Calculated properties

PdNiIn2(110) in #225, film thickness 9.0 Å by DFT-LDA → DOS within ~0.2 eV of E_F 0.475 states/eV per atom
Sr2PdAg in Fm-3m, (110) surface, 10.6 Å film by DFT (PBEsol) → work function φ 2.47 eV
ordered In0.875Al0.125P0.5As0.5 in #6 by r2SCAN+D3(BJ)-ATM → computed largest gap near E_F 0.755 eV, computed ε(lowest unoccupied) − ε(highest occupied) 0.755 eV
TaAsO5 in #85 by OFR2 → m_e* 0.61 m_e
Cr2NiB2 in #127, C on the B site, substitution level 1/16 by HSE06 hybrid DFT (remark: doubtful: it includes the strain energy of another functional's geometry) → substitutional energy 1.55 eV
ordered HfTi2Si0.5Ge0.5O8 in #71 by SevenNet-0 (machine-learned potential) → volume per atom 10.8 Å3/atom
Nb8In(110) in #139, film thickness 6.9 Å by optB88-vdW → work function φ 4.84 eV
KNa2PO3S in Cm, neutral S-on-P antisite, 32-atom cell, from the pure elements by HSE06 hybrid DFT → formation energy E_f 5.06 eV
Ta3W3Mo2(100) in #71, film thickness 8.0 Å by r2SCAN meta-GGA → DOS within ~0.2 eV of E_F 0.947 states/eV per atom
Ca5MgTe6 in C2/m by r2SCAN meta-GGA → formation energy per atom -1.75 eV/atom
silver selenide(010) in #62, film thickness 4.8 Å by DFT (PBEsol) → VBM depth below vacuum 5.59 eV
KZnP(11-20) in #187, film thickness 6.0 Å by r2SCAN+rVV10 → EA 2.66 eV
MgLaZnIn2 in I-4m2, (100) surface, 4.5 Å film by r2SCAN+rVV10 → DOS within ~0.2 eV of E_F 0.567 states/eV per atom
Mg2Ga5 in I4/mmm by HSE06 hybrid DFT → DOS within ~0.4 eV of E_F 0.209 states/eV per atom
La3Ni2N3P2 in #139 by HSE06 hybrid DFT → DOS within ~0.4 eV of E_F 0.221 states/eV per atom
zirconium diselenide in #29 by GLLB-SC → computed E_g 1.43 eV [measured: ZrSe2 (P-3m1): band gap = 1.2 eV]
YAuBi2, (101)-oriented film, t_film ≈ 8 Å, surface ∥ parent {112}_tet, Sb replacing the outermost Bi by DFT (PBEsol) → DOS within ~0.2 eV of E_F 0.470 states/eV per atom
NiAuSn2(001) in #59, film thickness 9.0 Å by r2SCAN+rVV10 → E_surf 1.07 J/m^2
strontium tungstate in #15, Ag on the Sr site, substitution level 1/4 by SCAN+rVV10 → total spin magnetic moment of the cell 1 μ_B, maximum spin magnetic moment on a single atom 0.456 μ_B
ordered Ga0.4Al0.6As in #8 by DD-RSH-CAM → computed largest gap near E_F 2.007 eV, computed ε(lowest unoccupied) − ε(highest occupied) 2.007 eV
CuHg2BSe4 in #82, Al on the B site, substitution level 1/5 by PET-MAD-S 1.6 (machine-learned potential) → substitutional energy -2.19 eV
MgPt4NiPd3 in #42 by MACE-MPA-0 (machine-learned potential) → volume per atom 15.1 Å3/atom
LaGaSbBi in C2221 by HSE06 hybrid DFT (remark: doubtful: it includes the strain energy of another functional's geometry) → formation energy per atom -0.77 eV/atom
Nb2VAu2 in #139, Ti on the vanadium site, substitution level 1/5 by r2SCAN+rVV10 → substitutional energy 0.00 eV